First-principles data

At the transition-state theory on r²SCAN+rVV10 level, the ligand transfer O* + CF4 → O-CF3* + F*, which hands F to a top Si atom (originally bonded to 4 O) on a-SiO2 carrying 1.4 free OH nm⁻² (1.45 nm² cell) (remark: not checked against measurements; a lower path may exist; one patch of a glass that a learned potential made; the site is in a strained three-membered ring; the surface is metastable, as it has a lower form) shows a log10 of the reaction rate per free site (s⁻¹) from the gas at 1 Torr and 150 °C of -32.1, a log10 of the reaction rate per free site (s⁻¹) from the gas at 1 Torr and 250 °C of -25.6, a log10 of the reaction rate per free site (s⁻¹) from the gas at 1 Torr and 350 °C of -21.2, a log10 k_ads→TS (s⁻¹) at 150 °C, adsorbed state as reactant of -25.1, a log10 k_ads→TS (s⁻¹) at 250 °C, adsorbed state as reactant of -18.0 and a log10 k_ads→TS (s⁻¹) at 350 °C, adsorbed state as reactant of -13.2.
At the transition-state theory on ωB97M-V//r²SCAN+rVV10 with a CCSD(T) cluster correction level, the reaction O-H* + SiCl4 → O-SiCl3* + HCl (first ligand exchange) on Ge(100)-(2×1), with one OH and one H on each dimer, and every OH on the same side of the row (1.28 nm² cell) (remark: r2SCAN+rVV10 missed its lab check on barriers; this method's largest rise lies between other states) shows a log10 of the reaction rate per free site in s⁻¹ from the gas at 1 Torr and 100 °C of 2.5, a log10 of the reaction rate per free site in s⁻¹ from the gas at 1 Torr and 200 °C of 2.2, a log10 of the reaction rate per free site in s⁻¹ from the gas at 1 Torr and 300 °C of 2.0, a log10 of the reaction rate per free site in s⁻¹ from the gas at 1 Torr and 400 °C of 1.9, a log10 k_ads→TS (k in s⁻¹) at 100 °C of 9.3 and a log10 k_ads→TS (k in s⁻¹) at 200 °C of 10.2.